We ran HSE06 on CsSbTe2 [R3m, No. 160] and found that its m_e* is 0.16 m_e.

We ran MS2 on Pt3Rb2Se2S2 [Cmmm, No. 65] (periodic 2/2 multilayer) and found that its m_e* is 0.83 m_e.